{"formula": "amorphous In-Ga-Zn oxide (In:Ga:Zn = 1:2:1)", "case": "Ga atom (neighbours O at 1.89, 1.95, 1.99 and 2.00 Å; H at 1.61 Å; nearest metal Zn at 3.04 Å; 1.61 Å from the defect) at interstitial H (charge -1; as H on metal; nearest metals Ga at 1.6 Å, Ga at 2.7 Å, Zn at 2.7 Å, Zn at 3.0 Å and Zn at 3.3 Å)", "xc": "HSE06 on r²SCAN geometries", "remark": "such values missed their lab check; a learned potential made the glass; usually not the lowest form at this charge", "NQCC C_Q for Ga-71 [MHz]": -22.6, "quadrupole asymmetry parameter η": 0.31}
{"formula": "amorphous InGaO_x (In/Ga = 1/2)", "case": "Ga atom (bonded to 4 O; to 6 O without the defect; 2.28 Å from the defect) at an O vacancy holding two H (charge 0; as two H on metals; the missing O was bonded to 3 Ga; nearest metals Ga at 1.9 Å, Ga at 2.3 Å, Ga at 2.7 Å, Ga at 3.0 Å and Ga at 3.3 Å)", "xc": "HSE06 on r²SCAN geometries", "remark": "such values missed their lab check; a learned potential made the glass; includes a lasting rearrangement of the glass", "NQCC C_Q for Ga-71 [MHz]": 24.1}
{"formula": "amorphous Ga-Zn oxide (Ga:Zn = 5:1)", "case": "Ga atom (with a share of the trapped electrons; neighbours O at 1.89, 1.94 and 2.00 Å; nearest metal Ga at 2.41 Å; 2.54 Å from the defect) at interstitial H (charge -1; as a hydroxyl; nearest metals Zn at 2.5 Å, Ga at 2.5 Å, Ga at 2.6 Å, Ga at 2.6 Å and Ga at 2.8 Å)", "xc": "r²SCAN", "remark": "such values missed their lab check; a learned potential made the glass; metals trap two of the electrons", "NQCC C_Q for Ga-71 [MHz]": -29.3, "quadrupole asymmetry parameter η": 0.41}
{"formula": "amorphous indium gallium zinc oxide with an atomic ratio of In:Ga:Zn = 1:4:1", "case": "Ga atom (bonded to 4 O at 1.81 to 1.92 Å) (the lower in coupling of 2 such), defect-free, melt-quenched sample 7", "xc": "LAK on r²SCAN geometries", "remark": "such values missed their lab check; a learned potential made the glass", "NQCC C_Q for Ga-71 [MHz]": -19.2}
{"formula": "amorphous GaZnO_x (Ga/Zn = 2/1)", "case": "Ga atom (bonded to 4 O; 3.00 Å from the defect) at interstitial H (charge +1; as a hydroxyl; nearest metals Ga at 2.4 Å, Zn at 2.5 Å, Zn at 2.6 Å, Ga at 2.7 Å and Ga at 3.0 Å)", "xc": "LAK on r²SCAN geometries", "remark": "such values missed their lab check; a learned potential made the glass; includes a lasting rearrangement of the glass", "NQCC C_Q for Ga-71 [MHz]": -6.9}
{"formula": "amorphous GaZnO_x (Ga/Zn = 1/1)", "case": "Ga atom (bonded to 4 O at 1.84 to 1.89 Å), defect-free, melt-quenched sample 3", "xc": "r²SCAN with semicore states", "remark": "such values missed their lab check; a learned potential made the glass", "NQCC C_Q for Ga-71 [MHz]": 11.8}
{"formula": "amorphous Ga2O3", "case": "Ga atom (bonded to 4 O at 1.81 to 1.87 Å), defect-free, quenched sample 8", "xc": "LAK on r²SCAN geometries", "remark": "such values missed their lab check; a learned potential made the glass", "NQCC C_Q for Ga-71 [MHz]": 15.9}
{"formula": "amorphous In-Ga-Zn oxide (In:Ga:Zn = 3:1:2)", "case": "Ga atom (bonded to 4 O; 3.53 Å from the defect) at an O vacancy holding one H (charge -1; as H on metal; the missing O was bonded to 1 In and 2 Zn; nearest metals Zn at 1.8 Å, Zn at 2.0 Å, In at 2.1 Å, In at 3.3 Å and Ga at 3.4 Å)", "xc": "LAK on r²SCAN geometries", "remark": "such values missed their lab check; a learned potential made the glass; it may ionize in a larger cell; metals trap two of the electrons, and in HSE06 such forms are almost never as stable as charge +1", "NQCC C_Q for Ga-71 [MHz]": 13.0}
{"formula": "amorphous InGaO_x (In/Ga = 1/5)", "case": "Ga atom (neighbours O at 1.79, 1.79, 1.87 and 1.94 Å; nearest metal Ga at 2.69 Å; 2.29 Å from the defect) at interstitial H (charge +1; as a hydroxyl; nearest metals Ga at 2.3 Å, Ga at 2.5 Å, In at 2.5 Å, Ga at 2.6 Å and Ga at 3.0 Å)", "xc": "HSE06 on r²SCAN geometries", "remark": "such values missed their lab check; a learned potential made the glass", "NQCC C_Q for Ga-71 [MHz]": 31.9, "quadrupole asymmetry parameter η": 0.56}
{"formula": "amorphous indium gallium zinc oxide with an atomic ratio of In:Ga:Zn = 2:3:1", "case": "Ga atom (bonded to 4 O; 2.69 Å from the defect) at interstitial H (charge -1; as H on metal; nearest metals Ga at 1.7 Å, Zn at 1.8 Å, Ga at 2.7 Å, Ga at 3.1 Å and In at 3.2 Å)", "xc": "r²SCAN", "remark": "such values missed their lab check; a learned potential made the glass; usually not the lowest form at this charge", "NQCC C_Q for Ga-71 [MHz]": -14.7, "quadrupole asymmetry parameter η": 0.72}
{"formula": "amorphous InGaO_x (In/Ga = 2/1)", "case": "Ga atom (bonded to 4 O at 1.81 to 1.87 Å), defect-free, melt-quenched sample 5", "xc": "LAK on r²SCAN geometries", "remark": "such values missed their lab check; a learned potential made the glass", "NQCC C_Q for Ga-71 [MHz]": -22.1}
{"formula": "amorphous indium gallium zinc oxide with an atomic ratio of In:Ga:Zn = 3:2:1", "case": "Ga atom (with a share of the trapped electrons; neighbours O at 1.84, 1.93 and 2.01 Å; nearest metal Zn at 2.39 Å; 1.67 Å from the defect) at an O vacancy with one H 3.5 Å away (charge -1; as H on metal; the missing O was bonded to 1 Ga and 3 Zn; the metals nearest to the vacant site are Zn at 1.5 Å, Ga at 1.7 Å, Zn at 2.0 Å, In at 3.3 Å and Ga at 3.5 Å)", "xc": "HSE06 on r²SCAN geometries", "remark": "such values missed their lab check; a learned potential made the glass; metals trap two of the electrons, and in HSE06 such forms are almost never as stable as charge +1", "NQCC C_Q for Ga-71 [MHz]": -31.2, "quadrupole asymmetry parameter η": 0.85}
{"formula": "amorphous indium gallium zinc oxide with an atomic ratio of In:Ga:Zn = 1:1:4", "case": "Ga atom (bonded to 4 O; 3.94 Å from the defect) at interstitial H (charge -1; as a hydroxyl; nearest metals Zn at 2.3 Å, Zn at 2.5 Å, Zn at 2.5 Å, Zn at 2.6 Å and Zn at 2.9 Å)", "xc": "r²SCAN", "remark": "such values missed their lab check; a learned potential made the glass; metals trap two of the electrons, and in HSE06 such forms are almost never as stable as charge +1; includes a lasting rearrangement of the glass", "NQCC C_Q for Ga-71 [MHz]": 19.3, "quadrupole asymmetry parameter η": 0.22}